{"compound": "4H-carborundum", "system": "chlorine atom occupying a carbon lattice site neighboring a titanium atom occupying a silicon lattice site (ClC–TiSi), 4H polytype, charge +1, spin 1, on the quasi-cubic site of C and the quasi-cubic site of Si, about Cs symmetry, nucleus: Si with 4 C at 1.88 to 1.90 Å, 5.68 Å from the atom with the most spin", "method": "PBEsol on HSE06 geometries", "remark": "the ground state is unsure", "spin density integrated over the atom's Voronoi cell [electrons]": 0.020}
{"compound": "H interstitial near the amorphous Al₂O₃/bixbyite In₂O₃(001) interface", "system": "2.1 Å into bixbyite In₂O₃ from interface 1, bonded to 1 O in charge state +1 and to 1 In in charge state -1", "method": "DFT-r2SCAN", "remark": "one site in one model; one charge is only metastable; its depth differs with its charge; the same calculation in HSE06 missed its lab check", "E(+1/0) − EV in bixbyite In₂O₃ [eV]": 4.41}
{"compound": "monoclinic gallium sesquioxide", "system": "hafnium atom occupying a gallium lattice site neighboring a nitrogen atom occupying an oxygen lattice site (HfGa–NO), global-minimum configuration found for each charge state", "method": "DFT-r2SCAN", "remark": "not checked against measurements", "relaxation volume in charge state 0 [Å³]": 10.4, "strain derivative of the formation energy in charge state 0 under tensile biaxial strain in the (001) plane [meV/%]": -173, "dE_f/dε (uniaxial stress ∥ [100], tensile ε > 0, q = 0) [meV/%]": -41}
{"compound": "cubic diamond (carbon)", "system": "nitrogen on a lattice site neighboring oxygen on a lattice site (NC–OC), charge 0, spin 1/2, about Cs symmetry, nucleus: C with 4 C at 1.49 to 1.55 Å, 1.49 Å from the atom with the most spin", "method": "DFT-HSE06", "smallest-magnitude principal value of the ¹³C hyperfine tensor [MHz]": -21.5, "principal ¹³C hyperfine coupling constant of intermediate magnitude [MHz]": -23.5, "¹³C hyperfine principal value Azz (largest in magnitude) [MHz]": -24.8, "part of the ¹³C hyperfine constant a_iso due to core-electron spin polarization [MHz]": 3.45}
{"compound": "α-cristobalite SiO2(101) with 4.9 Si-H per nm²", "system": "etch step (*O)3SiH + H2O(g) → (*O)2SiH(OH) + *OH (H2O breaking the Si-O back bond), 1.63 nm² cell", "method": "r2SCAN+rVV10", "remark": "charges from the smooth valence density", "QTAIM charge of the reacting Si atom in the transition state [e]": 3.11, "QTAIM charge of the reacting H atom in the transition state [e]": 0.67}
{"compound": "GaN (gallium mononitride)", "system": "nickel atom occupying a gallium lattice site (NiGa), -1 charge state with 2 unpaired e⁻", "method": "DFT-r2SCAN", "d(Ni–N) to the closest N atom [Å]": 2.00, "k_stretch(Ni–N) for the nearest N [eV/Å²]": 4.8, "Ni–N distance (2nd to 3rd nearest N atoms) [Å]": 2.01, "bond-stretching force constant between nickel and each of its 2nd to 3rd closest nitrogen atoms [eV/Å²]": 6.2, "Ni–N distance (4th nearest N atom) [Å]": 2.02, "k_stretch(Ni–N) for the 4th nearest N [eV/Å²]": 5.6}
{"compound": "A-lanthanum sesquioxide", "system": "aluminum atom occupying a lanthanum lattice site neighboring a lanthanum vacancy (AlLa–VLa), charge state -3", "method": "DFT-r2SCAN", "remark": "such values missed their lab check", "initial-state O 1s BE shift vs. pristine bulk (one atom, 1.3 Å from defect center) [eV]": -0.67, "initial-state O 1s BE shift vs. pristine bulk (one atom, 1.9 Å from defect center) [eV]": -0.51, "initial-state O 1s core-level binding-energy shift relative to the perfect crystal, averaged over 2 atoms 2.9 Å from the defect center [eV]": -0.22, "initial-state O 1s core-level binding-energy shift relative to the perfect crystal, averaged over 2 atoms 3.1 Å from the defect center [eV]": -0.64, "oxygen 1s initial-state core-level shift (CLS) in binding energy with respect to the pristine crystal, for the one atom with the lower value among 2 inequivalent types 3.6 Å from the center of the defect [eV]": -0.60, "initial-state ΔEB(O 1s) w.r.t. perfect crystal (one atom at r = 3.6 Å from defect center, higher-valued of 2 site types at this r) [eV]": -0.52}
{"compound": "clean monoclinic HfO₂(-111) surface", "system": "surface Hf atom (bonded to 6 O, and to O of the adsorbate; 1.2 Å below the adsorbate-free surface's top heavy atom) beside reacted tBuOH (split into C4H9O (on Hf) and H (on O)), surface concentration Γ = 0.76 nm⁻²", "method": "r2SCAN ΔSCF on r2SCAN+rVV10 geometries", "remark": "its lab check passed, but had no case like this; its calibration, in a metal, may not carry over; other products may be lower; less sure for a transition metal in a compound", "BE(Hf 4f7/2) relative to E_vac of the surface prior to adsorption (single-line experimental calibration) [eV]": 21.19}
{"compound": "the gas-phase oxidative addition PtCl2(CO) + PH3 → PtH(PH2)Cl2(CO)", "method": "ωB97M-V//ωB97X-D3(BJ)", "remark": "this method missed its lab check on activation energies", "activation enthalpy at 298 K relative to the separated reactants on the singlet surface [kJ/mol]": -74.1}
{"compound": "amorphous In-Ga oxide (In:Ga = 2:1)", "system": "O atom (bonded to 3 In and 1 Ga; 3.31 Å from the defect) at an O vacancy (charge +2; the missing O was bonded to 2 In and 1 Ga; nearest metals In at 2.2 Å, In at 2.2 Å, Ga at 2.9 Å, In at 3.1 Å and Ga at 3.2 Å)", "method": "HSE06 on r2SCAN geometries", "remark": "such values missed their lab check; a learned potential made the glass; the sign means little, as η is near 1", "oxygen-17 quadrupolar coupling C_Q [MHz]": -2.21}
{"compound": "shorted capacitor of wurtzite Al0.67Sc0.33N (0001) on Pt(111) and under Nb-ended NbN(111)", "system": "8 cation planes thick, ordered alloy with zigzag chains of the rarer cation, fcc Pt and rock-salt NbN strained to fit the film, abrupt single-domain model, polarized toward the top interface, at the interface that the polarization points away from", "method": "r2SCAN+rVV10", "remark": "not checked against measurements; the top electrode is strained by up to 5.0%", "2D density of Al(film)···Pt(electrode) close contacts [per nm²]": 21.7, "minimum distance between Al in the film and Pt in the electrode [Å]": 2.99, "mean contact distance between the film's aluminum and the electrode's platinum atoms [Å]": 3.03}
{"compound": "β-phase Si₃N₄ (10-10) surface with areal densities of 4.5 NH₂/nm² and 4.5 NH/nm²", "system": "band of the Hf-N stretch of N bonded to two C and Hf (mixed with the rock of CH3 bonded to N; 2 modes per cell) at the reacting site after the step N-H* + Hf(NMe2)4 → N-Hf(NMe2)3* + HNMe2, lateral cell size 1.3 nm²", "method": "rev-vdW-DF2", "remark": "the product may have lower forms", "⟨d⟩ of the stretching bonds [Å]": 2.067}
{"compound": "clean Cu(100)", "system": "C atom (bonded to O and 2 C, and to Cu of the surface; one of 2 alike) of intact adsorbed acetylacetone (enol), surface concentration Γ = 0.99 nm⁻²", "method": "RPBE ΔSCF on r2SCAN+rVV10 geometries", "remark": "its lab check passed, but had no case like this", "C 1s binding energy (referenced to the Fermi level, calibrated to one measured line) [eV]": 285.04}
{"compound": "GaP (gallium monophosphide)", "system": "zirconium atom occupying a gallium lattice site (ZrGa), global-minimum configuration found for each charge state", "method": "DD-r2SCAN", "remark": "not checked against measurements", "charge-state -1 relaxation volume, Fermi level pinned to the valence band edge [Å³]": 12.8, "relaxation volume in charge state -1 with the Fermi level at the conduction band minimum [Å³]": 15.7, "linear strain dependence of the formation energy under in-plane biaxial tension on (001), defect charge -1, Fermi level pinned at the valence band edge [meV/%]": -83, "linear coefficient of E_f(ε) for uniaxial stress in the [110] direction, ε > 0 in tension, charge state -1, εF at the VBM [meV/%]": -41}
{"compound": "the gas-phase dissociative ionization e⁻ + Sc(NH2)(NEtMe)2 → Sc(NEtMe)2 + NH2⁺ + 2 e⁻", "method": "PBE0-D3(BJ)//ωB97X-D3(BJ)", "remark": "not checked against measurements", "thermodynamic energy threshold E_thr at 0 K [eV]": 15.26}
{"compound": "non-crystalline In-Zn oxide of metal composition In:Zn = 1:2", "system": "In atom (bonded to 6 O; 2.78 Å from the defect) at interstitial H (charge -1; as a hydroxyl; nearest metals Zn at 2.5 Å, Zn at 2.7 Å, In at 2.8 Å, Zn at 2.8 Å and In at 3.1 Å)", "method": "DFT-r2SCAN", "remark": "not checked against measurements; a learned potential made the glass; it may ionize in a larger cell; metals trap two of the electrons, and in HSE06 such forms are almost never as stable as charge +1; includes a lasting rearrangement of the glass; without the cell's charged background, about 0.2 eV higher per unit of positive charge; with the core hole its sign may differ", "initial-state In 1s core-level shift (CLS) from the mean In binding energy in the defect-free film [eV]": -0.02, "initial-state ΔBE(In 1s) vs. the same atom without the defect [eV]": -0.04}